{"formula": "H interstitial near the nitrided SiO2–4H-SiC(11-20) interface", "case": "0.2 Å into the 4H-SiC from interface 1, bonded to 1 N at charge +1, bonded to 1 Si at charge -1", "xc": "TASK", "remark": "one site in one model; shallow levels aren't counted", "equilibrium charge state for EF = E_VBM of 4H-SiC [e]": 1, "stable charge state for EF at the 4H-SiC conduction band minimum [e]": -1}
{"formula": "a C dangling bond (backed by three Si) with added OH near the interface of Al2O3 on 4H-SiC(0001)", "case": "1.0 Å into the 4H-SiC from interface 2, the C face, (000-1), of 4H-SiC against Al2O3", "xc": "hybrid DFT (HSE06)", "remark": "one site in one model; shallow levels aren't counted; a lower structure may be missing; includes a wider rearrangement of the stack; involves a charge that breaks a bond of the interface's own; the carrier is trapped on other atoms nearby; its depth differs with its charge", "equilibrium charge state for EF = E_VBM of 4H-SiC [e]": 0.00, "stable charge state for EF at the 4H-SiC conduction band minimum [e]": -2}